Simulation summary

compound & system & method & remark & Gibbs free energy of the product complex relative to the separated reactants at 25 °C [kJ/mol] \\
\hline
the aqueous cleavage of the Ge-O bond of Ge(OH)3-OSiH3 (a cluster model of SiGe's oxide) by H3PO4 & 6 further explicit waters, etchant at 1 mol/L, associative path & r2SCAN-D4/SMD//B3LYP-D4 & this method missed its lab check & 21.9 \\
In–P bond cleavage in In(OH)$_2$(H$_2$O)-PH$_2$ (a cluster model of InP) by HF in aqueous solution & explicit solvation by 3 further H2O, 1 mol dm⁻³ etchant, mechanism in which the metal first coordinates the new ligand & LC-ωPBE-D3(BJ)/SMD//B3LYP-D4 & this method missed its lab check; includes the metal's uptake of water; the metal may hold too few waters & -3.3 \\